Ga7 La8 O24 Y1 (space group R-3)
functional: HSE06 hybrid DFT
enthalpy of formation: -2.9 eV atom⁻¹

Ag4AlTe2I3 (space group I-4m2), I vacancy
functional: the study of a defect in DD-RSH-CAM (with r²SCAN+rVV10's lattice and size correction)
DD-RSH-CAM donor ionization energy: 1.14 eV
defect acceptor ionization energy EA − EV from DD-RSH-CAM: 1.15 eV
depth of the deepest anion vacancy level from the nearest band edge (DD-RSH-CAM): 1.14 eV

Mg12 Pt8 Zn5 (space group R3m)
functional: r2SCAN meta-GGA
mean atomic volume: 17 Å³ per atom

La6 O12 W1 (space group R-3), substitutional Ca impurity at the La site
functional: derived from HSE06, and from the study of a defect (r²SCAN, against HSE06's band edges, with one trapped carrier's self-interaction removed)
depth of the dopant acceptor level from the nearest band edge: 1.06 eV

Zr2Rh2N (space group P-3m1)
functional: r2SCAN meta-GGA
enthalpy of formation: -0.9 eV atom⁻¹

Al1 Se3 Si2 Zr3 (space group P-4m2)
functional: r2SCAN meta-GGA
enthalpy of formation: -1.1 eV atom⁻¹

Cs2 Gd1 H6 K1 (space group Fm-3m)
functional: HSE06 hybrid DFT
calculated direct band gap: 3.56 eV
calculated band gap in the presence of spin-orbit coupling: 3.52 eV
mass density: 3.37 g/cm³
energy relative to competing phases: 76 meV atom⁻¹

Ga1 H1 Ni16 Si31 (space group R3m), nonmagnetic calculation
functional: r2SCAN meta-GGA
enthalpy of formation: -0.3 eV atom⁻¹

C1 O5 Zn3 (space group P-62m), nonmagnetic calculation
functional: r²SCAN+rVV10
calculated direct band gap: 2.33 eV

Mo1 Rb1 S2 Se2 Ta1 (space group Pmm2), neutral vacant Se site
functional: r²SCAN+rVV10
vacancy-induced change in total magnetic moment: 0.00 μB

zinc orthoarsenate (Zn3(AsO4)2) (space group P21/c)
functional: r2SCAN meta-GGA
enthalpy of formation: -1.5 eV atom⁻¹

F1 N16 Si8 W4 (space group P63/mmc)
functional: r2SCAN meta-GGA
mass density: 6.50 g/cm³
energy relative to competing phases: 67 meV atom⁻¹
cohesive energy: 6.18 eV atom⁻¹
DOS at the Fermi level: 0.09 per eV per atom